Calculated properties

## monolayer MoS2 with 8.6 O per nm² adsorbed, surface area of 1.40 nm² per cell
r²SCAN+rVV10 results
remark: a rebuilt layer, which a real surface needn't reach; from a provisional projection
O-S ICOHP (avg.), added O attached to 1 S: -14.27 eV
avg. O-S bond order from ICOBI, added O on 1 S: 1.32